Calculated properties

[r2SCAN+SOC] ScPdCuSn in F-43m, cubic: density of states N(E) averaged over approximately E_F ± 0.2 eV = 0.341 states/eV per atom, Fermi-surface average of v_F = 5.588 10⁵ m/s
[r²SCAN] Fr2RbK3H6 in Cm, monoclinic: calculated electronic band gap = 2.76 eV
[HISS] CdZnTe2 in P-4m2: atomic volume = 31.5 Å³/atom
[r²SCAN] Li2MgZnAs2 in P-4m2, tetragonal: density ρ = 3.828 g/cc, avg. NN distance r_NN = 2.604 Å, Mg–neighbour distance averaged over the 4 closest atoms = 2.643 Å, Zn–neighbour distance averaged over the 4 closest atoms = 2.585 Å
[DD-r2SCANH] BaMgS2O8 in R-3: calculated electronic band gap = 10.56 eV
[r²SCAN] Ru2CuAl in Pmmm, orthorhombic, constrained to the Pt2CuAl lattice: calculated electronic band gap = 0.00 eV
[HSE06+D3] stannane (SnH4) in C2/c, monoclinic (remark: without LO-TO splitting): maximum zone-center phonon frequency (no LO-TO splitting) = 1955 1/cm
[r2SCAN+SOC] HfNi5 in Cmmm, orthorhombic, -1.5% biaxial strain parallel to (100) (remark: doubtful: the average over energy may be far from the value at the Fermi level itself, and can even change the other way): density of states N(E) averaged over approximately E_F ± 0.2 eV = 0.990 states/eV per atom